Computed values

With rev-vdW-DF2//r²SCAN+rVV10, we obtain for the etch step PF3(g) → F (on 1 In) + PF2 (on 1 P) (PF3 breaking its P-F bond) on clean InP(110) (1.47 nm² cell) (remark: not checked against measurements; the saddle may be that of another motion) a barrier height measured from the adsorbed state of 0.42 eV, a transition state energy with respect to the separated reactants of 0.10 eV, a reverse activation energy of 0.27 eV and a largest cumulative energy rise between any state and a later one on the reaction pathway of 0.42 eV. With DFT-r2SCAN, we obtain for La_Al–C_Al in corundum (alumina) (charge +2, C1 symmetry, atom: the defect's C, with 3 O as neighbours) an Einstein frequency along the stiffest axis (all other atoms fixed) of 1265 cm⁻¹, a single-atom vibrational frequency along the axis of intermediate stiffness with all other atoms frozen of 1234 cm⁻¹ and a lowest principal Einstein frequency of the atom with the rest of the lattice held fixed of 727 cm⁻¹. With DFT-r2SCAN, we obtain for an O atom (bonded to 2 Ga and 1 Zn; 3.09 Å from the defect) at interstitial H (charge -1; as H on metal; nearest metals Ga at 1.6 Å, Zn at 1.8 Å, Ga at 2.8 Å, Ga at 2.9 Å and Ga at 3.0 Å) in amorphous phase of In-Ga-Zn-O with 1:4:1 cation stoichiometry (remark: not checked against measurements; a learned potential made the glass; usually not the lowest form at this charge; without the cell's charged background, about 0.2 eV higher per unit of positive charge; with the core hole its sign may differ) an O 1s XPS binding energy shift (initial-state approximation) referenced to the mean of all O sites in the defect-free film of -0.46 eV and an initial-state chemical shift of the O 1s XPS binding energy from the same atom's defect-free value of -0.06 eV. Calculations on the reaction Cu(dmap)* → Cu* + dmap* on Al/Cu-terminated η2-CuAl(001) (axes b < c < a) (dmap: 1-dimethylamino-2-propoxide) with harmonic transition-state theory on optB88-vdW//rev-vdW-DF2 (remark: the same calculation in rev-vdW-DF2 missed its lab check on barriers; the surface itself rearranges; DFT didn't follow the whole path) yield a base-10 logarithm of the forward reaction rate constant in s⁻¹ at 200 °C of 7.8, a base-10 logarithm of the forward reaction rate constant in s⁻¹ at 300 °C of 8.6, a base-10 logarithm of the forward reaction rate constant in s⁻¹ at 400 °C of 9.2 and a log10 of the reverse rate coefficient in s⁻¹ per surface site at 300 °C, for unit coverages of the reacting species of 8.5. With HSE06 ΔSCF on r²SCAN geometries, we obtain for a Zn atom (with a share of the trapped electrons; neighbours O at 1.96, 2.06 and 2.15 Å; nearest metal Ga at 2.43 Å; 6.21 Å from the defect) at interstitial H (charge -1; as a hydroxyl; nearest metals Ga at 2.3 Å, Zn at 2.4 Å, Zn at 2.6 Å, Zn at 2.7 Å and Zn at 3.0 Å) in amorphous Ga-Zn oxide (Ga:Zn = 1:2) (remark: not checked against measurements; a learned potential made the glass; metals trap two of the electrons, and in HSE06 such forms are almost never as stable as charge +1; includes a lasting rearrangement of the glass; without the cell's charged background, about 0.2 eV higher per unit of positive charge) a zinc 2p core-level binding energy minus its mean value in the film without defects of -0.49 eV. Calculations on a C dangling bond (backed by three Si) near the interface of SiO2 on the polar faces of 4H-SiC (0.8 Å into the 4H-SiC from interface 2, the C face, (000-1), of 4H-SiC against SiO2, total charge 0, reaction: C• + H2S → C-SH + H) with LC-ωPBE (remark: one path at one site in one model; the bonds that change differ from those named; the end is hardly a minimum; not checked against measurements) yield a reverse activation energy of 0.09 eV and an energy difference between final and initial states, E_f − Ei of 2.18 eV. Calculations on gaseous GeMe3(NC4H8) (name: trimethyl(pyrrolidino)germane) with binary-encounter-Bethe (BEB) theory on G0W0 levels//ωB97X-D3(BJ) (remark: not checked against measurements) yield a total ionisation cross section σ_ion for 70 eV electrons of 27.2 Å², a total ionisation cross section σ_ion for 100 eV electrons of 26.2 Å², a total ionisation cross section σ_ion for 200 eV electrons of 20.4 Å², a total ionisation cross section σ_ion for 500 eV electrons of 11.8 Å² and a total ionisation cross section σ_ion for 1000 eV electrons of 7.08 Å². With HSE06-D3(BJ)//r²SCAN+rVV10, we obtain for the reaction C(CH3)3* → H* + CH2C(CH3)2(g) (β-hydride elimination; the group's β H atom goes to the Ge atom that bore the alkyl) at the two atoms of one dimer (Ge-C(CH3)3 and Ge-H) on otherwise H-passivated Ge(001)-2×1 surface (2.56 nm² cell) (remark: not checked against measurements) a reaction energy to the separated products of 1.49 eV. Calculations on Ga on Al's site in NbAl3 (I4/mmm) (the lowest of the inequivalent sites, rich limits set by the pure elements or spontaneous vacancies, ignoring other compounds) with DFT-r2SCAN (remark: not checked against measurements) yield a solution energy of Ga under Nb-rich conditions, relative to bulk Ga of -0.55 eV and a solution energy of Ga under Al-rich conditions, relative to bulk Ga of 0.09 eV. With PBEsol ΔSCF on r²SCAN+rVV10 geometries, we obtain for a C atom (in C4H12NSi; bonded to 3 H and Si; one of 2 alike) of reacted SiMe3(NMe2) (split into C4H12NSi (on Ir and O) and CH3 (on O)) on Ir(111)-(2×2)-O (θ = 1/4, fcc sites) (coverage 0.98 per nm²) (remark: not checked against measurements; other products may be lower; the hole is probably overscreened in this small cell) a core-level C 1s binding-energy shift (relative to C bonded to 3 H and Si in gaseous SiMe3(NMe2), after adding the adsorbate-free surface's work function) of 0.18 eV. Calculations on the band of the rock of CH2 bonded to N and Ru (mixed with the twist of CH2 bonded to N and Ru; one mode per cell) at the reacting site after the step NMe2* → MeN=CH2* + H* (earlier: NMe2 is adsorbed alone) on Ru(0001) with no preadsorbed species (1.0 nm² cell) with r²SCAN+rVV10 (remark: such values missed their lab check in r2SCAN+rVV10; the product may have lower forms) yield a harmonic normal-mode frequency of 631 cm⁻¹ and a harmonic frequency of the deuterated isotopologue (D replacing H) of 462 cm⁻¹. With rev-vdW-DF2, we obtain for the band of the bend of OH bonded to two Hf (the higher in wavenumber of 2 such; 2 modes per cell) at the reacting site before the step O-H* + SiH3(NSi2H6) → O-SiH3* + disilazane on OH-covered monoclinic HfO₂(-111) (2.3 terminal OH nm⁻², 2.3 bridging OH nm⁻²) (1.3 nm² cell) (remark: such values missed their lab check in r2SCAN+rVV10) an intensity-weighted ⟨ν̃_harm⟩ of 1075 cm⁻¹. With HSE06 on r²SCAN geometries, we obtain for an O atom (bonded to 2 In and 1 Zn; 3.31 Å from the defect) at an O vacancy with one H 4.2 Å away (charge -1; as H on metal; the missing O was bonded to 2 In and 2 Zn; the metals nearest to the vacant site are In at 1.6 Å, Zn at 2.0 Å, Zn at 2.5 Å, In at 3.1 Å and Zn at 3.3 Å) in In-Zn-O in the amorphous phase (In:Zn at. ratio 1:2) (remark: such values missed their lab check; a learned potential made the glass; it may ionize in a larger cell; metals trap two of the electrons, and in HSE06 such forms are almost never as stable as charge +1) a ¹⁷O quadrupolar coupling constant C_Q of -4.42 MHz. With r²SCAN+rVV10, we obtain for Hf₀.₅Zr₀.₅O₂ with the monoclinic P21/c structure and 6.25% cationic substitution by Sn (clamped to the polar phase's (111) plane at +2% biaxial strain, in its own lowest orientation, one quasi-random Hf15Zr15Sn2O64 cell) (remark: not checked against measurements) an energy above the polar Pca2_1 film of -7.5 meV per formula unit. With RPBE//r²SCAN+rVV10, we obtain for the reaction C (second layer) + Si (top layer) → C (top layer) + Si (second layer) (direct exchange between the top two layers; the two bonded atoms swap places directly, with no adatom or vacancy to help) on chlorine-covered silicon (001) 2×1 surface (2.36 nm² cell) (remark: not checked against measurements) an Ea,rev (largest minimum-to-saddle rise) of 1.92 eV. Calculations on an extra Ag atom in amorphous Ga2O3 (Fermi level at mid-gap) with DD-PBE0 on r²SCAN geometries (remark: not checked against measurements; a learned potential made the glass) yield a thermodynamically stable charge state of 1 e. With harmonic transition-state theory on r²SCAN+rVV10//rev-vdW-DF2, we obtain for Si₃H₈* → SiH₃SiHSiH₃* + H* on Co/Si-terminated CoSi(100) with 3.4 preadsorbed CH₂CHCH₂ per nm² (1.17 nm² cell) (remark: the same calculation in rev-vdW-DF2 missed its lab check on clean surfaces' barriers; the layer rearranges into a higher form than its reference, and a lower one may exist; it may split as it lands; the slab's lower magnetic state isn't used) a base-10 logarithm of the forward reaction rate constant in s⁻¹ at 200 °C of 8.0, a base-10 logarithm of the forward reaction rate constant in s⁻¹ at 300 °C of 8.7 and a base-10 logarithm of the forward reaction rate constant in s⁻¹ at 400 °C of 9.2. With DFT-HSE06, we obtain for a Si vacancy with added 4 H near the interface of pseudomorphic Si0.5Ge0.5 on Si(001) (3.4 Å into the Si from interface 1) (remark: one site in one model; not checked against measurements) a defect passivation energy with a reservoir of H₂ molecules and a mid-gap Fermi level in Si₀.₅Ge₀.₅ (negative for an exothermic reaction) of -2.85 eV. Calculations on InMe3 adsorbed on β-Si3N4(10-10) with 4.5 NH2 and 4.5 NH per nm² (coverage 0.76 per nm², intact) with RPBE-D3//r²SCAN+rVV10 (remark: not checked against measurements) yield an adsorption energy (negative if bound) of -1.11 eV. With DLPNO-CCSD(T)/CBS//B3LYP-D4 plus ωB97M-V/SMD solvation, we obtain for the [BF₃-OSiH₃]⁻ B-O bond cleaved by water in aqueous solution (cluster model of borosilicate glass) (3 further explicit waters, in pure water, an alternative to the lowest path found, dissociative path) (remark: this method missed its lab check; rough, as a constrained structure stands in for a saddle) a largest free energy barrier at 25 °C measured from the reactants or any preceding minimum of 164.4 kJ mol⁻¹. With DFT-HSE06, we obtain for Zn_Hf near the a-HfO₂/a-InGa₃Zn₂O₈ interface (1.3 Å into the amorphous HfO2 from interface 2, at a site bonded to 6 O) (remark: one site in one model; involves a charge at which the stack's own anions bond to each other; not converged with the cell's size; a broken-symmetry spin state; this method missed its lab check) an effective correlation energy U for defect charge q = +1 of -2.03 eV. With HSE06 (relaxed in HSE06), we obtain for interstitial O in amorphous In-Ga-Zn oxide (In:Ga:Zn = 2:1:2) (at a site where it rests at charge 0 as a peroxide ion, with O bonded to Zn at 1.94 Å, Zn at 1.95 Å, and O bonded to Ga at 1.90 Å, Zn at 2.10 Å) (remark: a learned potential made the glass; not checked against measurements, and a related check on crystals missed; one site in one model; includes a lasting rearrangement of the glass; a lower form of another sort isn't counted) a (-1/0) charge transition level below the CBM of 0.18 eV, a (-2/-1) charge transition level below the CBM of 1.30 eV, an acceptor ionization energy (-1/0) of 2.12 eV and a (-2/-1) charge transition level above the VBM of 0.99 eV. Calculations on a •N≡Si2Al dangling bond with an added H, near the interface of Si₃N₄ on polar-face Al₀.₂₅Ga₀.₇₅N (1.1 Å into the amorphous Si3N4 from interface 1, the metal face, (0001), of Al0.25Ga0.75N against Si3N4) with DFT-r2SCAN (remark: one site in one model; the carrier is trapped on other atoms nearby; a lower structure may be missing; not checked against measurements) yield a hydrogen binding energy relative to the interstitial 5.7 Å inside amorphous Si₃N₄, with the Fermi level at the Al₀.₂₅Ga₀.₇₅N valence band maximum (positive if bound) of 0.30 eV. With ωB97M-V/SMD//B3LYP-D4 with no outer waters, we obtain for Fe(C₄H₁₄N₃)(OH)(H₂O)₃³⁺ (aq) (octahedral, sextet, ligand bound by 2 amine N, protonated at amine N; ligand, in any protonation state: diethylenetriamine) a HOMO energy level (E_HOMO) of -10.364 eV, an energy of the lowest unoccupied molecular orbital (which may be diffuse) of -1.580 eV, an implicit-solvent free energy of solvation of -1693.5 kJ mol⁻¹ and an electric dipole moment with respect to the center of mass of 7.27 D. With ωB97X-D3(BJ), we obtain for the gas-phase ligand exchange Mo(N(CH3)2)4 + Al(CH3)3 → Mo(N(CH3)2)3(CH3) + Al(N(CH3)2)(CH3)2 a Mo–N bond distance (reacting bond, first reactant) of 1.93 Å, a Mayer bond index for the Mo-N bond that reacts in the first reactant of 0.96, a q_Hirshfeld(Mo) in the first reactant of 0.64 e, a d(Al–C) of the reacting bond in the second reactant of 1.96 Å, a BO_Mayer(Al–C) of the reacting bond in reactant 2 of 1.05 and a Hirshfeld charge of the aluminum atom in the second reactant of 0.59 e. Calculations on Zn_Al–C_N in wurtzite aluminum nitride (in its lowest form at each charge) with DFT-HSE06 (remark: not checked against measurements) yield a relaxation volume of the defect with charge -1, electron chemical potential at the VBM of 7.6 Å³, a relaxation volume of the defect with charge -1, electron chemical potential at the CBM of 0.6 Å³, a strain derivative of the defect formation energy, dE_f/dε, for biaxial tension in the (001) plane, q = -1, EF at the VBM of -317 meV/% and a ∂E_form/∂ε for [100] uniaxial loading with free lateral relaxation, tensile strain positive, charge -1, Fermi energy at the VBM of -112 meV/%. Calculations on the reaction Zr* + 4 F* + H2(g) → Zr vacancy + ZrHF3(g) + HF(g) at a top Zr atom (originally bonded to 6 F; already out on the surface, 6.4 Å from its lattice site) on F-terminated m-ZrO₂(-111) (18.0 F nm⁻²) (in a rebuilt form of the surface, 1.33 nm² cell) with HSE06-D3(BJ)//r²SCAN+rVV10 (remark: r2SCAN+rVV10 missed its lab check on which materials etch; the surface has many rebuilt forms, and lower ones may exist; the surface is metastable, as it has a lower form) yield an overall reaction energy, normalized per atom removed of 4.52 eV. Calculations on the point defect Pt_Cd in wurtzite cadmium sulfide with DD-RSH-CAM yield a d_min(Pt–S), q = +1 of 2.37 Å, a displacement of Pt from the lattice site in charge state +1 of 0.01 Å, a d_min(Pt–S), q = 0 of 2.39 Å, a displacement of Pt from the lattice site in charge state 0 of 0.30 Å, a d_min(Pt–S), q = -1 of 2.30 Å and a displacement of Pt from the lattice site in charge state -1 of 0.84 Å. With DFT-r2SCAN, we obtain for an O atom (bonded to 1 In and 3 Zn; 2.89 Å from the defect) at an O vacancy holding two H (charge +2; as one H on metal and a hydroxyl; the missing O was bonded to 2 In and 1 Zn; nearest metals Zn at 1.8 Å, In at 2.2 Å, In at 2.5 Å, In at 3.4 Å and In at 3.4 Å) in amorphous In-Zn oxide (In:Zn = 5:1) (remark: not checked against measurements; a learned potential made the glass; without the cell's charged background, about 0.2 eV higher per unit of positive charge; with the core hole its sign may differ) an O 1s XPS binding energy shift (initial-state approximation) referenced to the mean of all O sites in the defect-free film of 0.45 eV and an initial-state chemical shift of the O 1s XPS binding energy from the same atom's defect-free value of 0.17 eV. With HSE06 ΔSCF on r²SCAN+rVV10 geometries, we obtain for an O atom (bonded to H and C; donating an H bond to O) of intact adsorbed acetic acid on hexagonal La₂O₃(0001) hydroxylated to 10.0 OH groups/nm² (coverage 0.83 per nm²) (remark: its lab check passed, but had no case like this; one of several forms of this termination; the surface is metastable, as it has a lower form; at best metastable, as a reacted form is lower; a bond of the surface opens; a little less sure, as it converged slowly) an O 1s core-level binding energy (CLBE, from the surface's pre-adsorption vacuum level, aligned to one measured peak) of 535.64 eV. With BEEF-vdW on rescaled rev-vdW-DF2 geometries, we obtain for subsurface H interstitial in TiN(100) (the most weakly bound atom of an adsorbed layer of 9.8 H atoms/nm² (7 per cell), with the others left on the surface, most stable site 2.15 to 4.3 Å deep) (remark: the same calculation in rev-vdW-DF2 missed its lab check on pure metals; reference state: metastable, as a structure with two adatoms bonded lies lower) an energy relative to the H adatom of 1.95 eV. With r²SCAN with HSE06 band edges, we obtain for interstitial Ti in Zn2SnO4 (P4122) (with the pure elements as reservoirs) (remark: a lower state may be missing; an unsure finite-size correction; the guest may have taken a host atom's site; not checked against measurements) a midgap formation energy of -5.25 eV and a stable charge state q at midgap EF of 4 e.